DFT results

C_O–Ta_Hf in ordered Hf0.5Zr0.5O2 in Pc (polar orthorhombic phase, Hf and Zr in alternate (001) planes, charge 0, spin 1/2, on the O site with 2 Hf and 1 Zr at a mean 2.11 Å, about C1 symmetry, nucleus: Zr with 6 O at 2.04 to 2.30 Å and 1 C at 2.26 Å, 2.26 Å from the atom with the most spin) was studied in PBEsol on HSE06 geometries (remark: this charge is never the stable one), where its local spin population from Voronoi analysis equals 0.009 electrons.

Cl_C–P_Si in 4H-carborundum (4H polytype, charge +1, spin 1/2, on the hexagonal site of C and the hexagonal site of Si, about Cs symmetry, nucleus: Si with 4 C at 1.88 to 1.90 Å, 2.65 Å from the atom with the most spin, mean of 2 alike) was studied in DD-PBE0 on HSE06 geometries, where its local spin population from Voronoi analysis equals 0.051 electrons.

Within DFT-HSE06, a Zn_La center in hexagonal lanthanum sesquioxide in P-3m1 (charge 0, spin 1/2, about Cs symmetry, nucleus: La with 7 O at 2.34 to 2.79 Å, 2.75 Å from the atom with the most spin, mean of 2 alike) (remark: a lower, rearranged state exists) is found to have a local spin population from Voronoi analysis of -0.004 electrons and a d-orbital spin population in the atom's PAW sphere of -0.002 electrons.

Within r2SCAN on HSE06 geometries, Sr_Hf–Ti_Hf in baddeleyite-type hafnium(IV) oxide (charge -1, spin 1/2, about C1 symmetry, nucleus: Ti with 6 O at 1.84 to 2.17 Å, part of the defect, 2.85 Å from the atom with the most spin) (remark: this charge is never the stable one) is found to have a local spin population from Voronoi analysis of -0.015 electrons.